Calculated properties

## In2MnFeO6 [P-6m2], substitutional Sn on the In site, Sn doping level: 12.5%
DFT (PBE) results
remark: not the ground state
lattice constant a: 3.385 Å
lattice constant c: 12.22 Å
mean distance from the doped site to its 6 nearest neighbours: 2.130 Å
change in volume per atom: 0.137 %

## Ga2Al2NP3 [Pm]
DFT (PBE) results
formation energy: -0.41 eV/atom

## Cu2InGaS4 [I-4], neutral In vacancy defect, 32-atom supercell
DFT (PBE) results
mean outward shift of the defect site's first shell of neighbours: -0.113 Å
largest shift of a host atom: 0.156 Å

## Al3P2As (11-20) [P3m1], 9.9 Å thick film
DFT (PBE) results
mean distance to the nearest neighbour: 2.376 Å
distance between the film's outermost nuclei: 8.578 Å
shortest distance between two atoms: 2.330 Å